Simulation summary

## isolated slab with 5 metal-atom layers built from bulk ferroelectric Pca21 Hf$_{0.5}$Zr$_{0.5}$O$_2$ in the (111) orientation, polar axis c, Hf and Zr in alternate planes, with 1 × (3 O replaced by 2 N) on each face per 45 Å² cell
r²SCAN on r²SCAN+rVV10 geometries results
remark: not checked against measurements
bulk energy difference ΔE, parent phase minus monoclinic (P21/c) phase: 54.6 meV per cation
E$_{vac}$(P+ face) − E$_{vac}$(P− face): -1.29 eV